According to ωB97M-V without VV10//ωB97X-D3(BJ), gaseous SiMe3(OCH2CF3) (name: trimethyl(2,2,2-trifluoroethoxy)silane) (remark: not checked against measurements) has an average static electronic dipole polarizability of 13.9 Å³.